Calculations on CaSr<sub>2</sub>P<sub>2</sub> (Ibam) with r²SCAN+rVV10 yield a mean atomic volume of 29.8 Å^3/atom.
With r2SCAN, we obtain for CsCu2Sc3Se6 (C2/m) a mean atomic volume of 24.4 Å^3/atom.
Calculations on Tl2AgGaF6 (Fm-3m) with r2SCAN yield a mean atomic volume of 15.9 Å^3/atom.
With r2SCAN, we obtain for D03 Mg<sub>3</sub>Y a mean atomic volume of 24.4 Å^3/atom.
With r2SCAN, we obtain for YCaSe<sub>2</sub> (P4/mmm) a mean atomic volume of 24.7 Å^3/atom.
With r2SCAN, we obtain for SnKCs<sub>2</sub>F<sub>8</sub> (P2/m) a mean atomic volume of 21.2 Å^3/atom.
Calculations on Ga<sub>3</sub>Zn<sub>4</sub>Ca<sub>2</sub>Ge (P-4m2) with r2SCAN yield a mean atomic volume of 18.9 Å^3/atom.
With r2SCAN, we obtain for Sn<sub>9</sub>Au<sub>7</sub>Sr<sub>4</sub> (P-4m2) a mean atomic volume of 25.8 Å^3/atom.
Calculations on Pd<sub>2</sub>NiTi<sub>3</sub> (Cmmm) with r2SCAN yield a mean atomic volume of 14.8 Å^3/atom.
Calculations on GaZnFrF<sub>6</sub> (Imma) with r2SCAN yield a mean atomic volume of 15.4 Å^3/atom.
Calculations on ordered Cs<sub>0.75</sub>Rb<sub>0.25</sub>Cl (Cmmm) with r²SCAN+rVV10 yield a mean atomic volume of 39.9 Å^3/atom.
With r2SCAN, we obtain for SrNi2B2C (I4/mmm) a mean atomic volume of 11.6 Å^3/atom.